When La₃Ga₂Ge₂ [C2/m] is calculated with r²SCAN, the interband ε2 at 3 eV is 14 and the interband ε2 at 5 eV is 8.9.
When Ti₂TaRh₅ [Pbam] is calculated with r²SCAN, the interband ε2 at 0.5 eV is 75, the interband ε2 at 0.75 eV is 54, the interband ε2 at 1 eV is 39, the interband ε2 at 1.25 eV is 38, the interband ε2 at 1.5 eV is 34 and the interband ε2 at 2 eV is 29.